Computed values

DD-RSH-CAM run on InAl3P4 (space group P-43m), rhenium replacing aluminum, ordered alloy finished: ZPL energy for electron capture by the +1 charge state = 1.54 eV, reorganisation energy λ for electron capture by a centre of charge +1 = 0.11 eV, emission peak energy for radiative electron capture in charge state +1 = 1.43 eV, emission linewidth at 300 K for electron capture by the +1 charge state = 0.18 eV
r2SCAN ΔSCF on r2SCAN+rVV10 geometries run on NH/TiN(111) (1 ML, bulk-continuation N sites), Zr atom (bonded to 4 Cl, and to 3 N of the surface) of intact adsorbed ZrCl4, adsorption density 1.08 nm⁻² (remark: its lab check passed, but had no case like this; an idealized termination; its calibration, in a metal, may not carry over; less sure for a transition metal in a compound) finished: binding energy of the Zr 3d5/2 photoemission line (zero at the Fermi level, calibrated using one measured line) = 181.52 eV
r2SCAN run on amorphous In-Ga-O with In:Ga = 2:1, O atom (bonded to 3 In; 1.80 Å from the defect) at an O vacancy holding two H (charge +2; as one H on metal and a hydroxyl; the missing O was bonded to 2 In and 2 Ga; nearest metals Ga at 1.9 Å, In at 2.2 Å, In at 2.3 Å, Ga at 3.3 Å and Ga at 3.5 Å) (remark: such values missed their lab check; a learned potential made the glass) finished: NQCC C_Q for ¹⁷O = 4.16 MHz, EFG asymmetry parameter η = 0.31
HSE06 run on F_O defect in a-In-Ga-Zn-O with a cation ratio of In:Ga:Zn = 2:3:1, mean over 3 sites with 2 In + 1 Ga around the defect's anion (remark: a learned potential made the glass; not checked against measurements; a lower hop is often missed; one hop doesn't show how mobile it is) finished: minimum F jump barrier, charge state +1 = 1.15 eV
ωB97M-V//r2SCAN+rVV10 run on SiMe3Cl adsorbed on amorphous Ta2O5 with 4.7 OH per nm², coverage 0.79 per nm², reacted: split into SiC3H9 (on O) and Cl (unbound), 1 Si-Cl bond opened (remark: not checked against measurements; one small patch, and a learned potential made the glass; the surface is metastable, as it has a lower form; other products may be lower) finished: reaction energy for chemisorption from the gas, with reaction at the surface (negative = exothermic) = -1.43 eV
RPBE//rev-vdW-DF2 run on CH4(a) → CH3(a) + H(a) on the Rh(100) facet (remark: the reactant is unbound in this method, so this means little) finished: forward activation barrier from the adsorbed reactant = 0.75 eV
LAK on r2SCAN geometries run on amorphous InGaZnO4 (cooled at 270 K/ps), Zn atom (neighbours O at 1.93, 1.96, 2.17 and 2.38 Å; H at 1.66 Å; nearest metal In at 2.65 Å; 1.66 Å from the defect) at an O vacancy with one H 3.0 Å away (charge -1; as H on metal; the missing O was bonded to 1 In, 1 Ga and 1 Zn; the metals nearest to the vacant site are Zn at 1.6 Å, In at 2.0 Å, Ga at 2.5 Å, Zn at 3.1 Å and Zn at 3.5 Å) (remark: such values missed their lab check; a learned potential made the glass; it may ionize in a larger cell; metals trap two of the electrons, and in HSE06 such forms are almost never as stable as charge +1; includes a lasting rearrangement of the glass) finished: ⁶⁷Zn NQCC (C_Q) = 44.7 MHz, EFG asymmetry parameter η = 0.36
HSE06 run on O vacancy decorated with 2 F atoms near the (001) interface of monoclinic HfO2 on amorphous SiO2, 0.6 Å deep in a-SiO2, measured from interface 1 (remark: one site in one model; shallow levels aren't counted) finished: equilibrium defect charge state for EF at the monoclinic HfO2 VBM = 2 e, stable charge state for a Fermi level at the conduction band bottom of monoclinic HfO2 = -2 e
rev-vdW-DF2//r2SCAN+rVV10 run on (101)-oriented alpha-cristobalite SiO2 with a silanol number of 4.9 OH/nm2 (all single silanols), reaction Ge-O-H* + Ti(OMe)4 → Ge-O-Ti(OMe)3* + MeOH (next cycle's ligand exchange; following O-H* + GeCl4 → O-GeCl3* + HCl and then O-GeCl3* + H2O → O-GeCl2(OH)* + HCl and then O-GeCl2(OH)* + H2O → O-GeCl(OH)2* + HCl and then O-GeCl(OH)2* + H2O → O-Ge(OH)3* + HCl; the grafted Ge is bonded to one O of the surface), simulation cell of area 1.63 nm² (remark: r2SCAN+rVV10 missed its lab check on barriers) finished: E(TS) − E(adsorbed reactants) = 0.52 eV, relative energy of the TS (separated reactants = 0) = -0.81 eV, Ea,rev (from adsorbed products) = 0.46 eV, overall barrier Eb (biggest climb from any state to a downstream state, up to and including desorption) = 0.69 eV
PBE0-D3(BJ) on r2SCAN+rVV10 geometries run on vitreous Si4O5N2, reaction Si-O + H2 → Si-H + H-O of one molecule with one Si-O bond, attack on Si bonded to 3 O and 1 N, cleaving one typical 1.62 Å bond to O that bridges 2 Si at 124° (remark: a learned potential made the glass) finished: calculated supercell bandgap at the Γ point prior to insertion of the molecule = 6.73 eV, calculated HOMO–LUMO gap of the reactant-complex cell at Γ = 6.76 eV
r2SCAN with HSE06 band edges run on HfZrO4 (space group P-1), phosphorus replacing oxygen, ordered alloy, 2i site coordinated by 1 Hf, 2 Zr and 1 O, mean distance 2.20 Å (remark: an unsure finite-size correction; the host's gap may be too narrow; this method missed its lab check) finished: ε(7+/5+) − Ev = 1.84 eV, Ec − ε(7+/5+) = 3.54 eV
HSE06 ΔSCF on r2SCAN geometries run on amorphous Ga-Zn-O with Ga:Zn = 1:1, O atom (of those within 4 Å) whose 1s level changes most at an O vacancy holding one H (charge -1; with two electrons trapped on metals) (remark: not checked against measurements; a learned potential made the glass; some sites may ionize in a larger cell; some sites aren't minima in HSE06; some sites include a lasting rearrangement of the glass) finished: 1σ scatter in ΔEB(O 1s) over 27 sites = 0.42 eV
r2SCAN on PBEsol geometries run on CoSi2 (space group Fm-3m), randomly placed Pd atoms on Co sites, 2.9 per 100 lattice sites, or 9% of the Co sites finished: approx. Co share of PDOS(EF) = 73 %, approx. Si share of PDOS(EF) = 23 %, approx. Pd share of PDOS(EF) = 4 %
r2SCAN run on amorphous indium gallium zinc oxide with an atomic ratio of In:Ga:Zn = 3:1:1, Ga atom (bonded to 4 O; 2.08 Å from the defect) at an O vacancy (charge +2; the missing O was bonded to 1 In, 1 Ga and 1 Zn; nearest metals In at 2.1 Å, Ga at 2.1 Å, Zn at 2.4 Å, In at 3.2 Å and Ga at 3.3 Å) (remark: not checked against measurements; a learned potential made the glass; without the cell's charged background, about 0.2 eV higher per unit of positive charge; with the core hole its sign may differ) finished: initial-state contribution to the Ga 1s binding energy shift from the average over Ga atoms in the defect-free film = 0.36 eV, initial-state gallium 1s core-electron binding energy minus that of the same atom without the defect = 0.34 eV
ωB97X-D3(BJ) run on transition state for the gas-phase protolysis reaction PtF6 + CH3SH → Pt(CH3S)F5 + HF, triplet PES, step 2/2 finished: H-F bond distance (bond that forms during the reaction) = 0.99 Å, Mayer bond order of the H–F bond formed in the reaction = 0.78
HSE06 run on MgZnSe2 (space group P-4m2), iron in an interstitial position, ordered alloy finished: nearest-neighbour Fe–Se distance, charge state +1 = 2.40 Å